DFT (PBEsol) predicts that ordered Mg-for-Mo substitution (1 per 16 Mo sites) in Mo (Im3̄m, cubic) (Mo₁₅Mg (Pm-3m), neutral cell, [100] uniaxial tension with lateral and shear stresses relaxed) (remark: not checked against measurements; earlier instabilities weren't tested) has an ideal tensile strength (first peak of the true stress) of 25.7 GPa, an engineering tensile strain at the peak stress of 12.5 % and a change in the ideal tensile strength from the pure host's of -14.5 %.
TASK on r²SCAN+rVV10 geometries gives Re-doped HfS₂ (P3̅m1), 4.17% Re_Hf, 6.2×10²⁰ cm⁻³ (layered bulk crystal, periodic neutral dopants, pristine r2SCAN+rVV10 cell, no SOC) (remark: not checked against measurements) a calculated band gap of the undoped host of 1.941 eV.
DFT (r2SCAN) predicts that C bound to the V vacancy in trigonal N1 V2 (P3̄1m, trigonal) (6-fold V-coordinated C, matrix N moved away from the lattice positions) (remark: rough, from a coarse k-mesh) has a relaxation volume of 1.7 Å³.
RPBE predicts that a single titanium adatom at an A-type step, with its square microfacet, on Re(0001) (remark: the same calculation in r2SCAN+rVV10 missed its lab check on metal adatoms) has an adsorption energy at the step's foot, from the free atom (negative if bound) of -5.856 eV.
optB86b-vdW on r²SCAN geometries predicts that Ge diffusion via vacancies in cubic C1 Hf1 (Fm3̄m, cubic) (substitutional on the C site, paired with V_C) (remark: not checked against measurements) has a solute-vacancy binding energy (positive if they attract) of 0.13 eV.
r²SCAN on HSE06 geometries predicts that the Mg–Mg complex (Mg_Al–Mg_Al) in alpha-Al₂O₃ (charge 0, spin 1, about Ci symmetry, nucleus: Al with 6 O at 1.83 to 1.98 Å, 1.96 Å from the atom with the most spin, mean of 2 alike) has a quadrupole coupling eQVzz/h of ²⁷Al of 2.87 MHz and a net spin on the atom (in its Voronoi cell) of -0.005 electrons.
rev-vdW-DF2 gives the band of the rock of CH3 bonded to N (mixed with the antisymmetric deformation of CH3 bonded to N; the highest in wavenumber of 3 such; 4 modes per cell) at the reacting site after the step Ti(NMe2)4 → Ti(NMe2)3* + NMe2* on bare (0001)-oriented Ru (1.0 nm² surface cell) (remark: such values missed their lab check in r2SCAN+rVV10; the product may have lower forms) a harmonic wavenumber (intensity-weighted mean) of 1216 cm-1.
RPBE on r²SCAN geometries gives an Ir dopant on a Si site in cubic Ru1 Si1 (Pm3̄m, cubic) (rich limits from the elemental reference phases or the onset of spontaneous vacancy formation, neglecting secondary compound phases) (remark: not checked against measurements) a solution energy (Ru-rich, Ir from bulk Ir) of 2.33 eV and a solution energy (Si-rich, Ir from bulk Ir) of 2.80 eV.
optB86b-vdW on r²SCAN geometries gives Y diffusion via vacancies in hexagonal B2 Ti1 (P6/mmm, hexagonal) (substitutional on the Ti site, paired with V_Ti) (remark: not checked against measurements; activation energies built on it missed their lab check) a migration barrier (within the (001) plane) of 5.75 eV, a upper bound on the migration barrier (in all three dimensions) of 10.62 eV and a top of the highest hop in which the guest moves (above the lowest guest-vacancy pair) of 4.52 eV.
r²SCAN-D4/SMD//B3LYP-D4 gives the aqueous cleavage of the Si-F bond of Si(OH)3-F by water (2 further explicit waters, in pure water, associative path) (remark: this method missed its lab check; in ωB97M-V/SMD it lies below a neighboring minimum, so is no barrier from that side) a Gibbs energy of the second transition state relative to the separated reactants (2 H transfers, 25 °C) of 46.9 kJ/mol.
DFT (r2SCAN) gives a Fe dopant on a Hf site in m-HfO₂ (remark: this charge state isn't settled) a distance from the Fe atom to its nearest neighbour, O (charge -3) of 2.11 Å and a displacement of the Fe atom from the lattice site (charge -3) of 0.06 Å.
DFT (r2SCAN) gives aluminum substituted on an Si site at the coincidence interface of Pnma NiSi(010) with Ta-terminated TaN(0001) in the WC structure (area per solute 1.42 nm², supercell with 5:19 surface cells, rotation angle 7.4°, in-plane strains in TaN of 3.5% and -3%) (remark: this method missed its lab check; an idealized interface, with no sites tried inside the TaN; the host has moments that may be an artifact; the conductor would break within itself first) a Rice-Wang change in the work of separation per solute atom (negative if embrittling) (solute on the TaN fracture surface) of 0.39 eV and a change in the work of separation per area (solute on the TaN fracture surface) of 0.04 J/m².
r²SCAN+rVV10 + transition-state theory with a kT/h prefactor gives an O vacancy near the interface of SiO₂ on the polar faces of Al₀.₂₅Ga₀.₇₅N (5.9 Å into the amorphous SiO2 from interface 1, the metal face, (0001), of Al0.25Ga0.75N against SiO2, total charge 0, reaction: among the atoms of Si-Si + H2, a step that breaks H-H and forms Si-H and Si-H) (remark: one path at one site in one model; a more direct path may be much lower; may include a change elsewhere in the stack; not checked against measurements) a log10 of the zero-point-corrected reverse rate per second (at 125 °C) of -41.2 and a log10 of the zero-point-corrected reverse rate per second (at 400 °C) of -18.9.
rev-vdW-DF2 gives an ordered monolayer of the phosphonic acid C18H39O3P (R-PO(OH)2 → RPO3* + H2, R = octadecyl) on Al(111) (clean surface) (4.84 molecules per square nanometre, with 1 in the computational cell) (remark: not checked against measurements; a thicker slab binds a little more weakly; the molecules pull a cation off the surface, and may etch it) a reaction energy per molecule (from the uncoated surface and the gas, negative if favourable) of -5.25 eV and a reaction energy per area (from the uncoated surface and the gas, negative if favourable) of -25.4 eV/nm².
TASK gives interstitial H in the SiO₂/Si(111) interface region (2.0 Å inside a-SiO₂ from interface 1, coordinated by 1 O (q = +1) or 1 Si (q = -1)) (remark: one site in one model; one charge is only metastable; its rebonding leaves an atom further out short of a bond; the defect moves or rebonds away from this site; the same calculation in HSE06 missed its lab check) a transition level above valence band of Si (+1/0) of -0.43 eV.
HSE06 ΔSCF on r²SCAN+rVV10 geometries predicts that a surface Si atom (bonded to 3 N, and to Cl of the adsorbate; 0.3 Å below the adsorbate-free surface's top heavy atom; one of 3 alike) beside reacted Si2Cl6 (split into Cl4Si2 (on N and Si) and 2 × Cl (on Si)) on clean β-Si₃N₄(0001) surface (0.67 nm⁻² coverage) (remark: its lab check passed, but had no case like this; the surface is metastable, as it has a lower form; other products may be lower) has a core-level Si 2p3/2 binding energy (from the vacuum level of the adsorbate-free surface, calibrated to one measured line) of 107.08 eV and a core-level Si 2p3/2 binding-energy shift (relative to the substrate's own line) of 0.27 eV.
LAK on r²SCAN geometries predicts that an O atom (bonded to 2 Ga and 2 Zn at 1.88 to 2.16 Å) in Ga-Zn-O in the amorphous phase (Ga:Zn at. ratio 2:1) (pristine, quenched model 5) (remark: such values missed their lab check; a learned potential made the glass) has a quadrupole coupling C_Q of ¹⁷O of 3.41 MHz.
DFT (r2SCAN) gives an added Ni atom in a-Ta₃N₅ (q = +2, average of the lowest-energy sites of the cells) (remark: this method missed its lab check; a learned potential made the glass) a distance from Ni to its nearest atom of 1.96 Å.
DFT (r2SCAN) predicts that a freestanding 0.84 nm (001) film of orthorhombic Ni1 Si1 (Pnma, orthorhombic) (conduction along [010] at 300 K, slab of 12 atomic layers cleaved to leave Si 0.59 Å above the underlying Ni plane on each face, ordered array of 5.9 Cl adatoms per nm² on the upper face) (remark: not checked against measurements) has a ratio to the bulk's conductivity (at the same constant relaxation time) of 0.811.
r²SCAN+rVV10 gives a surface O atom (bonded to H and Si, and to W of the adsorbate; donating an H bond to O; 0.2 Å below the adsorbate-free surface's top heavy atom) beside intact adsorbed WO2Cl2 on low-cristobalite SiO₂ (101) facet terminated by single silanols at 4.9/nm² (0.61 nm⁻² coverage) a bond length O-H of 0.98 Å, a bond length O-Si of 1.66 Å, a bond length O-W (to the adsorbate) of 2.47 Å and a hydrogen-bond length from H to its acceptor (donated to O) of 2.16 Å.
DFT (r2SCAN) gives an extra Ti atom in organosilicate glass (SiCOH) with two methyl groups to three Si (charge +2, mean over cells' lowest sites) (remark: this method missed its lab check; the glass is a bond-switching model) a distance from Ti to its nearest atom of 2.18 Å.
RPBE//rev-vdW-DF2 predicts that the reaction Mo((CH3)3CN)2(N(CH3)2)2* → Mo((CH3)3CN)2(CH3NCH2)(N(CH3)2)* + H* on Mo/Si-terminated tetragonal MoSi2(110) (remark: this method puts whole depositions too far uphill) has a reaction energy (each species adsorbed separately) of 0.18 eV.
hybrid DFT (HSE06) gives Ag on Zr's site in monoclinic ZrO2 (P21/c) (net spin 1 μB at charge -2 and 0 μB at charge -3) (remark: such values missed their lab check) a relaxation energy (charge -2, from the geometry of charge -3) of 1.11 eV, a Huang Rhys factor (charge -2, from the geometry of charge -3) of 47, an effective phonon energy (charge -2, along the -2/-3 configuration coordinate) of 19 meV, a relaxation energy (charge -3, from the geometry of charge -2) of 1.26 eV, a Huang Rhys factor (charge -3, from the geometry of charge -2) of 55 and an effective phonon energy (charge -3, along the -2/-3 configuration coordinate) of 19 meV.
HISS gives Al₂O₃/Al₀.₂₅Ga₀.₇₅N(0001) interface with a nearby nitrogen vacancy (6.1 Å into Al₀.₂₅Ga₀.₇₅N from interface 2, N-face Al₀.₂₅Ga₀.₇₅N (0001̄) / Al₂O₃, 4-fold Ga coordination) (remark: one site in one model; the same calculation in HSE06 missed its lab check) an effective correlation energy U (charge +1) of 2.64 eV and an effective correlation energy U (charge 0) of -0.20 eV.